Computed values

Task: estimate the TASK result for interstitial O near SiO$_{2}$ on polar GaN faces (5.1 Å into the GaN from interface 2, the N face, (000-1), of GaN against SiO2, bonded to 4 Ga at charge +2, bonded to 3 Ga at charge -2) (remark: one site in one model; the same calculation in HSE06 missed its lab check).
Answer: 0/-2 trap level above the GaN valence band edge 2.27 eV